Computed values

formula, symmetry, case, theory, remark, result
LiGaW2O8, P2/c, at 300 K, r²SCAN, -, lattice thermal conductivity 3.3 W/m·K; κL (isotopically pure) 3.3 W/m·K; lattice contribution to the thermal conductivity with 100 nm grains 2.7 W/m·K; thermal diffusivity α (lattice only) 1.2 mm²/s; CV 2.82 MJ/(m³ K); anharmonic phonon line width in % of frequency (heat-capacity-weighted average) 3.0
Ba4Au2AsP, P2/m, at 300 K, r²SCAN+rVV10, -, cubic anharmonic force as a percentage of the harmonic force at classical thermal displacements 23; percentage contribution of four-phonon processes to the scattering of heat-carrying phonons 9; percentage of κ_lat carried by phonon coherences 8
Na4Ni(P2O7)F2, Imma, -, r²SCAN+U and HSE06, has imaginary modes, clamped-ion dielectric permittivity ε(∞) 2.22; n 1.49; birefringence Δn 0.007; R (below Eg) 0.039; optical polarizability 14.1 Å³ per formula unit; highest polar LO phonon frequency 1218 cm-1
BaCa2Bi2, P-3m1, p-type carriers, HSE06+SOC, -, 600 K Seebeck coefficient when doped to 1e+18 carriers per cubic centimeter 591 μV/K; 600 K Seebeck coefficient when doped to 1e+19 carriers per cubic centimeter 396 μV/K; 600 K Seebeck coefficient when doped to 1e+20 carriers per cubic centimeter 225 μV/K; 600 K Seebeck coefficient when doped to 1e+21 carriers per cubic centimeter 110 μV/K
elpasolite Rb2KInF6, -, -, HSE06, -, clamped-ion dielectric permittivity ε(∞) 1.97; n 1.40; birefringence Δn 0.000; R (below Eg) 0.028; optical polarizability 11.1 Å³ per formula unit
ordered Cd0.5Zn0.5S, I-42d, -, r²SCAN, -, atomic volume 22 Å³ per atom
Sn2Se3, P-3m1, -, r²SCAN, -, plasma energy ħω_p 2.6 eV; root mean square electron velocity on the Fermi surface 0.47 ×10⁶ m/s; ω_log 8.1 meV; ħω̄_2 10 meV; product λ⟨ω²⟩ of electron-phonon coupling strength and mean-square phonon energy 80 meV²; phonon energy at 50% of the integrated e-ph coupling strength λ 8.3 meV
K2TiF6, P63mc, mobile electrons, r²SCAN+SOC, "The electrons are so heavy that they may hop rather than move in bands, which the calculation assumes", maximum power factor per unit relaxation time (PF/τ) at 300 K 4.4 ×10¹⁰ W/(m K² s); maximum power factor per unit relaxation time (PF/τ) at 600 K 2.9 ×10¹⁰ W/(m K² s); maximum power factor per unit relaxation time (PF/τ) at 900 K 2.1 ×10¹⁰ W/(m K² s)